Cl-terminated α-cristobalite SiO2(101) (4.9 Cl nm⁻²), etch step (*O)3SiCl + HCl(g) + H2O(g) → (*O)2SiCl2 + *OH + H2O(g) (HCl breaking the Si-O back bond, with H2O as the proton's relay), simulation cell of 1.63 nm²
functional: r2SCAN+rVV10
remark: this method missed its lab check on barriers
E_act (adsorbed reactants → TS): 1.54 eV
ΔE‡ measured from the separated reactants: 0.87 eV
reverse barrier height measured from the adsorbed product state: 0.11 eV